{"formula": "ordered Ta0.5Nb0.5C", "sg": "Cm, #8", "case": "uniaxial strain ∥ [001]: -0.5%", "xc": "r²SCAN", "near-Fermi-level density of states (DOS, window half-width ≈ 0.4 eV) [states/eV per atom]": 0.316}
{"formula": "CoGe3", "sg": "P42/mnm, #136", "xc": "GGA-PBEsol", "near-Fermi-level density of states (DOS, window half-width ≈ 0.4 eV) [states/eV per atom]": 0.526}
{"formula": "V3NbS4Se4", "sg": "P3m1, #156", "case": "lattice fixed to that of NbMo3S4Se4", "xc": "DFT-LDA", "near-Fermi-level density of states (DOS, window half-width ≈ 0.4 eV) [states/eV per atom]": 0.671, "spin polarization P close to the Fermi level [%]": -5.19, "largest local spin magnetic moment μ_spin [μ_B]": 0.575}
{"formula": "ordered Sn1.5Ge0.5C", "sg": "P3m1, #156", "case": "P = 6 GPa", "xc": "rVV10", "near-Fermi-level density of states (DOS, window half-width ≈ 0.4 eV) [states/eV per atom]": 0.207}
{"formula": "dicobalt germanide (Co2Ge)", "sg": "Pnma, #62", "xc": "GGA-PBEsol", "near-Fermi-level density of states (DOS, window half-width ≈ 0.4 eV) [states/eV per atom]": 1.068, "spin polarization P close to the Fermi level [%]": -28.79, "largest local spin magnetic moment μ_spin [μ_B]": 0.720}
{"formula": "Sn2Li7", "sg": "Cmmm, #65", "xc": "LDA+SOC", "near-Fermi-level density of states (DOS, window half-width ≈ 0.4 eV) [states/eV per atom]": 0.167}
{"formula": "ordered Hf0.25Zr0.75S2", "sg": "Pmmm, #47", "xc": "PW91", "near-Fermi-level density of states (DOS, window half-width ≈ 0.4 eV) [states/eV per atom]": 0.232}
{"formula": "ordered Ta0.5Nb0.5Al3", "sg": "C2, #5", "xc": "r2SCAN+rVV10", "near-Fermi-level density of states (DOS, window half-width ≈ 0.4 eV) [states/eV per atom]": 0.133}
{"formula": "Rh2CuSe4", "sg": "Fd-3m, #227", "case": "P = 10 GPa", "xc": "GGA-PBEsol", "near-Fermi-level density of states (DOS, window half-width ≈ 0.4 eV) [states/eV per atom]": 0.408}
{"formula": "Pd2Ge", "sg": "Pnma, #62", "xc": "GGA-PBEsol", "near-Fermi-level density of states (DOS, window half-width ≈ 0.4 eV) [states/eV per atom]": 0.226}
{"formula": "TaSi5C6", "sg": "Pm, #6", "xc": "GGA-PBE", "near-Fermi-level density of states (DOS, window half-width ≈ 0.4 eV) [states/eV per atom]": 0.207}
{"formula": "Pt2NbSi3", "sg": "Pmc21, #26", "xc": "DFT-LDA", "near-Fermi-level density of states (DOS, window half-width ≈ 0.4 eV) [states/eV per atom]": 0.299}